{"formula": "Pb(SO4)2(H2O)3²⁻ ion in water solution", "case": "roughly square pyramidal, singlet, ligand bound by 2 sulfuryl O; ligand, in any protonation state: sulfate", "xc": "ωB97M-V/SMD//B3LYP-D4 with no outer waters", "lowest Wiberg bond order from Pb to the ligand's sulfuryl O": 0.28, "highest Wiberg bond order from Pb to the ligand's sulfuryl O": 0.29, "lowest Wiberg bond order from Pb to water": 0.19, "highest Wiberg bond order from Pb to water": 0.30}
{"formula": "pristine Cu(100)", "case": "ordered monolayer of the thiol C7H8S (R-SH → RS* + ½ H2, R = benzyl)", "xc": "BEEF-vdW on rev-vdW-DF2 geometries", "remark": "this kind of calculation missed its lab check; without the metal adatoms that real thiolates bind", "packing density with the lowest energy per molecule (out of 3.94, 4.51 and 5.26) [molecules/nm²]": 3.94}
{"formula": "diamond (Fd-3m) with As on 1.56% of the C sites (2.8×10²¹ cm⁻³)", "case": "periodic array of neutral dopants, at the undoped r2SCAN lattice, no spin-orbit coupling", "xc": "HSE06 on r2SCAN geometries", "remark": "not checked against measurements", "dopant scattering potential for electrons (rms matrix element times cell volume, between states 0.88 Å⁻¹ apart and 0.00 eV from the band edge) [eV Å³]": 46}
{"formula": "non-crystalline In-Zn oxide of metal composition In:Zn = 5:1", "case": "O atom (neighbours In at 2.14 Å (which has 5 O), In at 2.18 Å (6 O), In at 2.18 Å (6 O), In at 2.37 Å (6 O); 3.35 Å from the defect) at an O vacancy (charge +2; the missing O was bonded to 2 In and 1 Zn; nearest metals Zn at 2.1 Å, In at 2.5 Å, In at 2.5 Å, Zn at 2.6 Å and In at 3.4 Å)", "xc": "r2SCAN", "remark": "not checked against measurements; a learned potential made the glass; without the cell's charged background, about 0.2 eV higher per unit of positive charge; with the core hole its sign may differ", "initial-state O 1s binding-energy shift (relative to its element's mean in the defect-free film) [eV]": -0.08, "initial-state O 1s binding-energy shift (relative to the same atom without the defect) [eV]": 0.42}
{"formula": "α-quartz GeO2", "sg": "P3121", "case": "Al on Ge's site, charge +1, spin 1, about C2 symmetry, nucleus: Ge with 4 O at 1.73 to 1.76 Å, 4.02 Å from the atom with the most spin, mean of 2 alike", "xc": "r2SCAN on HSE06 geometries", "remark": "the isotropic part lacks core polarization", "isotropic ⁷³Ge hyperfine coupling a [MHz]": 1.22, "axial ⁷³Ge hyperfine coupling b (A∥ = a + 2b) [MHz]": -0.03}
{"formula": "TiN(100) surface carrying 11.2 adsorbed iodine atoms per nm², with no adsorbates beforehand", "case": "A = 0.71 nm² per surface cell", "xc": "r2SCAN+rVV10", "remark": "a rebuilt layer, which a real surface needn't reach", "number of broken back bonds in the cell": 5}
{"formula": "cubic BN (F-43m) with O on 1.56% of the N sites (1.3×10²¹ cm⁻³)", "case": "periodic array of neutral dopants, at the undoped r2SCAN lattice, no spin-orbit coupling", "xc": "LAK on r2SCAN geometries", "remark": "not checked against measurements", "dopant scattering potential for electrons (rms matrix element times cell volume, between states 1.74 Å⁻¹ apart and 0.00 eV from the band edge) [eV Å³]": 120}
{"formula": "Al(CH2CHCH2)I2(a) → AlI2(a) + CH2CHCH2(a) at the Al-terminated NiAl(100) surface", "xc": "harmonic transition-state theory on optB88-vdW//rev-vdW-DF2", "remark": "the same calculation in rev-vdW-DF2 missed its lab check on barriers", "log10 of the forward rate constant in s⁻¹ (200 °C)": 7.8, "log10 of the forward rate constant in s⁻¹ (300 °C)": 8.6, "log10 of the forward rate constant in s⁻¹ (400 °C)": 9.2, "log10 of the reaction probability per collision from the gas (300 °C)": 0.0}